When Mg4HgS2Se3 [R3m, No. 160] (+1.2% shear strain between [11-20] and [0001]) is calculated with hybrid DFT (HSE06), the mean distance to the nearest neighbour is 2.515 Å, the shortest distance from Se to its first shell of neighbours is 2.551 Å and the longest distance from Se to its first shell of neighbours is 2.648 Å.
We ran r2SCAN+rVV10 on ZrGe2S2Se4 [C2, No. 5] (remark: doubtful: it relaxed to a cell whose proportions differ from the given one's by over 8%; without LO-TO splitting) and found that its highest zone-center phonon is 342 cm-1.
We ran DFT (r2SCAN) on Ga7NSb6 [I-4m2, No. 119] (on the lattice of Ga7NAs6) and found that its density of states within about 0.4 eV of the Fermi level is 0.083 states/eV per atom.
We ran r2SCAN+rVV10 on TaRhNi4 [F-43m, No. 216] (+1.5% biaxial strain in the (001) plane) and found that its density of states within about 0.2 eV of the Fermi level is 1.043 states/eV per atom, its energy relative to the unstrained cell is 7.436 meV/atom and its mean in-plane stress, positive in tension is 6.443 GPa.